DFT results

Calculations on WMo3Te2Se6 (#156) with HSE06+SOC yield a undoped Seebeck coefficient (c, 900 K) of -812 μV/K.
Calculations on BiTe (#164) with HSE06+SOC yield a undoped Seebeck coefficient (a, 900 K) of -24 μV/K, a undoped Seebeck coefficient (c, 300 K) of -17 μV/K, a undoped Seebeck coefficient (c, 600 K) of -64 μV/K and a undoped Seebeck coefficient (c, 900 K) of -134 μV/K.
With HSE06+SOC, we obtain for RbSb2Se4 (#2) a undoped Seebeck coefficient (900 K) of -111 μV/K.
With r2SCAN+SOC, we obtain for SrYCuTe3 (Cmcm) (remark: The undoped crystal's own electrons and holes change the coefficient by 10 μV/K or more up to 10¹⁹ per cm³ at 900 K, and the second set's often at heavier doping and lower temperature too. Those values hang on the gap, and on giving electrons and holes the same relaxation time. r2SCAN usually makes a gap too narrow. HSE06 gives these bands a gap of 0.97 eV) a undoped Seebeck coefficient (c, 300 K) of 573 μV/K.
With HSE06+SOC, we obtain for CuIn3P2Te2 (#115) a undoped Seebeck coefficient (a, 300 K) of -567 μV/K and a undoped Seebeck coefficient (c, 300 K) of -964 μV/K.
Calculations on Y3AlC3 (Pmma) with HSE06+SOC yield a undoped Seebeck coefficient (a, 300 K) of 4 μV/K, a undoped Seebeck coefficient (a, 600 K) of 1 μV/K and a undoped Seebeck coefficient (a, 900 K) of -5 μV/K.
With r2SCAN+SOC, we obtain for Ag2GeTe2S (Cmc21) (remark: The undoped crystal's own electrons and holes change the coefficient by 10 μV/K or more up to 10¹⁸ per cm³ at 300 K, up to 10¹⁹ at 600 K and up to 10²⁰ at 900 K, and the second set's often at heavier doping and lower temperature too. Those values, of which some even have their sign reversed, hang on the gap, and on giving electrons and holes the same relaxation time. r2SCAN usually makes a gap too narrow. HSE06 gives these bands a gap of 0.62 eV) a undoped Seebeck coefficient (a, 300 K) of -81 μV/K.
With HSE06+SOC, we obtain for MgCd4Te5 (#160) a undoped Seebeck coefficient (c, 900 K) of -725 μV/K.
Calculations on MoS2 (#194) with r2SCAN+SOC yield a undoped Seebeck coefficient (a, 600 K) of -494 μV/K.
Calculations on AlTi4N3 MAX phase with r2SCAN+SOC (remark: The undoped crystal's own electrons and holes change the coefficient by 10 μV/K or more up to 10²¹ per cm³ at 300 K, up to 10²¹ at 600 K and up to 10²¹ at 900 K, and the second set's often at heavier doping and lower temperature too. Those values, of which some even have their sign reversed, hang on the overlap, and on giving electrons and holes the same relaxation time. r2SCAN can close a real gap. HSE06 gives these bands no gap) yield a undoped Seebeck coefficient (c, 300 K) of 6 μV/K, a undoped Seebeck coefficient (c, 600 K) of -1 μV/K and a undoped Seebeck coefficient (c, 900 K) of -9 μV/K.
With r2SCAN+SOC, we obtain for Mg2Rh5BeB2 (#127) (remark: The undoped crystal's own electrons and holes change the coefficient by 10 μV/K or more up to 10²¹ per cm³ at 300 K, up to 10²¹ at 600 K and up to 10²¹ at 900 K, and the second set's often at heavier doping and lower temperature too. Those values hang on the overlap, and on giving electrons and holes the same relaxation time. r2SCAN can close a real gap) a undoped Seebeck coefficient (900 K) of 8 μV/K.
With r2SCAN+SOC, we obtain for Sr3SnSe4 (P4/mmm) (remark: The undoped crystal's own electrons and holes change the coefficient by 10 μV/K or more up to 10¹⁸ per cm³ at 900 K, and the second set's often at heavier doping and lower temperature too. Those values hang on the gap, and on giving electrons and holes the same relaxation time. r2SCAN usually makes a gap too narrow. HSE06 gives these bands a gap of 0.96 eV) a undoped Seebeck coefficient (c, 900 K) of 12 μV/K.
With r2SCAN+SOC, we obtain for PtAu2F6 (#14) (remark: The undoped crystal's own electrons and holes change the coefficient by 10 μV/K or more up to 10¹⁹ per cm³ at 600 K and up to 10²⁰ at 900 K, and the second set's often at heavier doping and lower temperature too. Those values hang on the gap, and on giving electrons and holes the same relaxation time. r2SCAN usually makes a gap too narrow. HSE06 gives these bands a gap of 1.52 eV) a undoped Seebeck coefficient (300 K) of 35 μV/K.
Calculations on K4UO5 (P-1) with r2SCAN+SOC (remark: The holes are so heavy that they may hop rather than move in bands, which the calculation assumes) yield a undoped Seebeck coefficient (900 K) of 1137 μV/K.
With HSE06+SOC, we obtain for SrSnP (#129) a undoped Seebeck coefficient (a, 600 K) of -5 μV/K.
With r2SCAN+SOC, we obtain for C14H12CdN8S2 (#2) (remark: The holes are so heavy that they may hop rather than move in bands, which the calculation assumes) a undoped Seebeck coefficient (best conducting, 900 K) of -930 μV/K, a undoped Seebeck coefficient (second, 900 K) of -1049 μV/K and a undoped Seebeck coefficient (third, 900 K) of 93 μV/K.
Calculations on Ca4N2S (#63) with HSE06+SOC yield a undoped Seebeck coefficient (a, 900 K) of -133 μV/K, a undoped Seebeck coefficient (b, 900 K) of -951 μV/K and a undoped Seebeck coefficient (c, 900 K) of -1017 μV/K.
With r2SCAN+SOC, we obtain for BeP2 (#14) a undoped Seebeck coefficient (900 K) of 7 μV/K.
With r2SCAN+SOC, we obtain for ZrGeTe4 (#36) (remark: The undoped crystal's own electrons and holes change the coefficient by 10 μV/K or more up to 10¹⁹ per cm³ at 600 K and up to 10¹⁹ at 900 K, and the second set's often at heavier doping and lower temperature too. Those values, of which some even have their sign reversed, hang on the gap, and on giving electrons and holes the same relaxation time. r2SCAN usually makes a gap too narrow. HSE06 gives these bands a gap of 0.62 eV) a undoped Seebeck coefficient (c, 900 K) of 19 μV/K.
With r2SCAN+SOC, we obtain for Ba2ZrTaS6 (#14) (remark: The undoped crystal's own electrons and holes change the coefficient by 10 μV/K or more up to 10²¹ per cm³ at 300 K, up to 10²¹ at 600 K and up to 10²¹ at 900 K, and the second set's often at heavier doping and lower temperature too. Those values, of which some even have their sign reversed, hang on the overlap, and on giving electrons and holes the same relaxation time. r2SCAN can close a real gap. HSE06 gives these bands no gap) a undoped Seebeck coefficient (third, 300 K) of -9 μV/K and a undoped Seebeck coefficient (third, 600 K) of -19 μV/K.
Calculations on Pb3O4 (Pbam) with HSE06+SOC yield a undoped Seebeck coefficient (c, 900 K) of -68 μV/K.
Calculations on Ca3GaAs3 (#62) with r2SCAN+SOC (remark: The undoped crystal's own electrons and holes change the coefficient by 10 μV/K or more up to 10¹⁹ per cm³ at 900 K, and the second set's often at heavier doping and lower temperature too. Those values hang on the gap, and on giving electrons and holes the same relaxation time. r2SCAN usually makes a gap too narrow. HSE06 gives these bands a gap of 0.95 eV) yield a undoped Seebeck coefficient (c, 300 K) of 801 μV/K.
With HSE06+SOC, we obtain for Sr3AlSb3 (Cmce) a undoped Seebeck coefficient (a, 600 K) of -5 μV/K and a undoped Seebeck coefficient (c, 900 K) of -59 μV/K.
Calculations on SnGeTe2 (#62) with r2SCAN+SOC (remark: The undoped crystal's own electrons and holes change the coefficient by 10 μV/K or more up to 10¹⁸ per cm³ at 300 K, up to 10¹⁹ at 600 K and up to 10²⁰ at 900 K, and the second set's often at heavier doping and lower temperature too. Those values, of which some even have their sign reversed, hang on the gap, and on giving electrons and holes the same relaxation time. r2SCAN usually makes a gap too narrow. HSE06 gives these bands a gap of 0.47 eV) yield a undoped Seebeck coefficient (300 K) of -122 μV/K, a undoped Seebeck coefficient (600 K) of -101 μV/K and a undoped Seebeck coefficient (900 K) of -105 μV/K.
Calculations on BaLaAuTe2Se (#63) with HSE06+SOC yield a undoped Seebeck coefficient (a, 600 K) of 35 μV/K.
With HSE06+SOC, we obtain for Ca4Ni3C5 (#12) a undoped Seebeck coefficient (300 K) of 0 μV/K.
Calculations on BaCa2BiAs (P4mm) with HSE06+SOC yield a undoped Seebeck coefficient (900 K) of -591 μV/K.
With r2SCAN+SOC, we obtain for Hf2TiS6 (#12) (remark: The undoped crystal's own electrons and holes change the coefficient by 10 μV/K or more up to 10¹⁸ per cm³ at 600 K and up to 10¹⁹ at 900 K, and the second set's often at heavier doping and lower temperature too. Those values hang on the gap, and on giving electrons and holes the same relaxation time. r2SCAN usually makes a gap too narrow. HSE06 gives these bands a gap of 1.28 eV) a undoped Seebeck coefficient (third, 300 K) of 751 μV/K.
With HSE06+SOC, we obtain for IrSi3P3 (#4) a undoped Seebeck coefficient (best conducting, 900 K) of -378 μV/K, a undoped Seebeck coefficient (second, 900 K) of -281 μV/K and a undoped Seebeck coefficient (third, 900 K) of -285 μV/K.
Calculations on Cu2MgSn3S8 (#166) with HSE06+SOC yield a undoped Seebeck coefficient (900 K) of -390 μV/K.
Calculations on CdO (#156) with HSE06+SOC yield a undoped Seebeck coefficient (600 K) of -746 μV/K and a undoped Seebeck coefficient (900 K) of -494 μV/K.
With r2SCAN+SOC, we obtain for AgSnAsTe3 (#11) (remark: The undoped crystal's own electrons and holes change the coefficient by 10 μV/K or more up to 10¹⁹ per cm³ at 600 K and up to 10²⁰ at 900 K, and the second set's often at heavier doping and lower temperature too. Those values, of which some even have their sign reversed, hang on the gap, and on giving electrons and holes the same relaxation time. r2SCAN usually makes a gap too narrow. HSE06 gives these bands a gap of 0.53 eV) a undoped Seebeck coefficient (best conducting, 600 K) of 124 μV/K and a undoped Seebeck coefficient (best conducting, 900 K) of 47 μV/K.